Sn3Pb4S4Se3 (space group No. 8), P_Se (site 1 of 3), 1/9 substitution by PBEsol (remark: doubtful) -> substitution energy E_sub 1.35 eV
Zr5HfP6 (space group No. 12) by AM05 -> DOS within ~0.4 eV of EF 0.506 states/eV per atom
ordered K0.2Na0.8I (space group No. 139), (1 1 0)-oriented surface, 9.8 Å thick film by HSE06 -> electron affinity 1.79 eV
In2B3N5 (space group No. 8), neutral Va_N (site 5 of 5), supercell size: 30 atoms, reference: pure elements by OFR2 (remark: doubtful: it includes the strain energy of another functional's geometry) -> E_f 4.34 eV
La2SbSe (space group No. 166), (11-20)-oriented surface, 4.4 Å thick film by r2SCAN -> electron work function 2.77 eV
FeZr (space group No. 221), neutral Fe_Zr, zirconium-rich, 32 atoms/cell by PBEsol (remark: doubtful: the cells may be in different spin or electronic states, so their differences needn't come from the stated change) -> E_f 1.92 eV
BaPd8P2 (space group C2/m) by MACE-MPA-0 (machine-learned potential) -> Hill-averaged shear modulus GH 33.39 GPa, Hill-averaged Young's modulus 91.05 GPa, Poisson's ratio (Voigt–Reuss–Hill average) 0.364, longitudinal wave speed cL in a polycrystal 4.111 km s⁻¹, S-wave velocity of the polycrystalline material 1.903 km s⁻¹, θD from elastic constants 247.2 K
SnGaMg5 (space group No. 123), neutral Va_Mg (14-fold site), 28-atom simulation cell by rMS-RPBEl -> DOS within ~0.4 eV of EF 0.281 states/eV per atom
BiYLaTe (space group No. 160) by PBEsol -> DOS within ~0.4 eV of EF 0.469 states/eV per atom
quaternary Heusler CrFeCoGe (space group F-43m), (110) surface, 6.0 Å film by PBEsol+DMFT -> theoretical electronic band gap 0.00 eV
ordered In0.125Ga0.625Al0.25N (space group No. 8), P_N (site 1 of 8), 1/16 substitution by r2SCAN -> theoretical widest band gap in the vicinity of the Fermi level 1.571 eV, theoretical energy of the lowest unoccupied state relative to the highest occupied state 1.571 eV
Ti5VRh6 (space group Immm), (001) surface, 18.1 Å film by r²SCAN+D3(BJ) -> electron work function 4.37 eV
BaIn2Sb (space group P4mm), neutral In vacancy, 32-atom cell, from the pure elements by r²SCAN+SOC (remark: doubtful: it includes the strain energy of another functional's geometry) -> E_f 0.46 eV
TlYSSe (space group No. 186), (11-20)-oriented surface, 6.0 Å thick film by PBEsol -> electron affinity 2.90 eV
ZrSe3 (space group No. 11), Bi_Se (site 3 of 3), 16.7% Bi doping by r²SCAN+D3(BJ) -> a-axis lattice constant 5.504 Å, b 3.691 Å, unit-cell parameter c 9.873 Å, average distance from the dopant site to its 4 nearest neighbors 3.054 Å, relative variation of the volume per atom 3.698 %
IrCrTi2 (space group No. 123) by MACE-MPA-0 (machine-learned potential) -> volume 14.3 A^3/atom
CeCo2Ge2 (space group I4/mmm), (100) surface, 4.0 Å film by PBEsol (remark: doubtful) -> net magnetic moment μ 0.00 μ_B/atom
La2RhGe (space group Amm2) by r2SCAN -> DOS within ~0.4 eV of EF 0.746 states/eV per atom
Ni2LaMgSi2 (space group No. 12) by r2SCAN -> a-axis lattice constant 7.092 Å, b 4.096 Å, unit-cell parameter c 7.006 Å
Cd2MgSe3 (space group No. 164), (10-10)-oriented surface, 3.4 Å thick film by r2SCAN -> surface energy γ 0.47 J/m^2
SnGe5Te6 (space group No. 6), neutral Va_Te (site 1 of 4), supercell size: 24 atoms, reference: pure elements by LDA (remark: doubtful: it includes the strain energy of another functional's geometry) -> E_f 2.20 eV
Ga5Sr (space group No. 191), (11-20)-oriented surface, 4.6 Å thick film by r²SCAN+SOC (remark: doubtful: it includes the strain energy of another functional's geometry) -> surface energy γ 0.60 J/m^2
CrW (space group No. 129), (0 0 1)-oriented surface, 12.0 Å thick film by PBEsol -> surface energy γ 4.11 J/m^2
La4Sn2O (space group P21/m), neutral La vacancy (14-fold site), 28-atom cell, from the pure elements by PBEsol -> E_f 2.38 eV
CoPt3 (space group Pmmm), Zn substituting for Pt (next to 4 Co and 8 Pt), 8.33% Zn by r2SCAN -> a-axis lattice constant 2.721 Å, b 3.860 Å, unit-cell parameter c 5.471 Å, average distance from the dopant site to its 12 nearest neighbors 2.724 Å, relative variation of the volume per atom -0.580 %
Zn2Pt9Nb (space group No. 123), neutral Va_Pt (site 4 of 4), 24-atom simulation cell by mBEEF -> DOS within ~0.4 eV of EF 0.599 states/eV per atom
Co4B6O13 (space group I-43m) by HSE12s (remark: not the ground state) -> theoretical widest band gap in the vicinity of the Fermi level 5.616 eV, theoretical energy of the lowest unoccupied state relative to the highest occupied state 5.616 eV, max. atomic spin moment ms 2.682 Bohr magnetons
GaInS3 (space group No. 36), two-dimensional structure, 1 monolayer by HLE17 (remark: doubtful) -> hole eff. mass (directional harmonic avg.) 1.272 m_0
SnSi4C3Ge2 (space group No. 156), P_C (next to 1 Si), 1/9 substitution by GFN1-xTB (tight binding) -> DOS within ~0.4 eV of EF 0.180 states/eV per atom
RuCaB (space group No. 129), (1 0 0)-oriented surface, 9.9 Å thick film by r2SCAN -> average nearest-neighbour interatomic distance 2.327 Å, height difference between the highest and lowest nuclei in the film 7.859 Å, min. internuclear distance 2.034 Å
ZnZr8N4 (space group No. 2) by r2SCAN -> a-axis lattice constant 3.293 Å, b 8.164 Å, unit-cell parameter c 8.165 Å
InTi2N (space group No. 194), B_N, 1/8 substitution by PBEsol -> DOS within ~0.4 eV of EF 0.505 states/eV per atom